First-principles data

| Formula | Space group | Case | Theory | Remark | Net spin moment of the cell [μB] | Largest spin moment on one atom [μB] |
|---|---|---|---|---|---|---|
| SrIn2N2 | P63/mmc | neutral Sr vacancy, 40-atom cell | r2SCAN+D3(BJ) | doubtful: the moment doesn't fit the electron count, so bands are partly filled on this k-mesh | 1.125 | 0.090 |
| Zn₃Ga₂Ge₃N₈ | P-4 | neutral germanium vacancy (V_Ge) (site 2 of 2), cell size N_atoms = 32 | LDA | doubtful: the moment doesn't fit the electron count, so bands are partly filled on this k-mesh | 2.735 | 0.196 |
| RbGd₂CuS₄ | Cmcm | bismuth-on-sulfur substitution (Bi_S) (next to 2 Cu), 1 out of 16 | PBEsol | doubtful | 55.67 | 6.897 |
| Cd₅ZnS₃Se₃ | R3 | neutral cadmium vacancy (V_Cd) (site 1 of 3), cell size N_atoms = 24 | MS1 | doubtful: the moment doesn't fit the electron count, so bands are partly filled on this k-mesh | 1.583 | 0.287 |
| Rb₃MgH₅ | I4/mcm | gold-on-magnesium substitution (Au_Mg), 1 out of 4 | WC | - | 1 | 0.289 |
| SrMoN₃ | P1 | tantalum-on-molybdenum substitution (Ta_Mo) (site 1 of 2), 1 out of 6 | r²SCAN | - | 1 | 0.216 |
| SrCrF₅ | C2/c | chlorine-on-fluorine substitution (Cl_F) (site 3 of 3), 1 out of 20 | SCAN+rVV10 | - | 12 | 2.826 |
| Cd₃Hg₃S₅Te | P3m1 | aluminum-on-mercury substitution (Al_Hg) (site 3 of 3), 1 out of 9 | PBEsol | doubtful | 0.311 | 0.021 |
| In₂MnZnF₆ | Fm-3m | antimony-on-manganese substitution (Sb_Mn), 1 out of 4 | PBEsol | doubtful: the moment doesn't fit the electron count, so bands are partly filled on this k-mesh | 14.4 | 4.312 |
| Ba₂GeO₄ | I4/mmm | sodium-on-barium substitution (Na_Ba), 1 out of 10 | AM05 | - | 0.997 | 0.054 |
| AgBC₄N₄ | P-43m | nickel-on-nitrogen substitution (Ni_N), 1 out of 16 | r2SCAN+rVV10 | - | 1 | 0.354 |
| Cs₂AlF₅ | P4/mmm | silicon-on-aluminum substitution (Si_Al), 1 out of 4 | LDA | doubtful | 0.111 | 0.001 |